hexagonal BaSrCu2 in P63mc, #186
functional: r²SCAN+rVV10
average Ba Bader charge: 0.87 e
average Sr Bader charge: 0.80 e
average Cu Bader charge: -0.83 e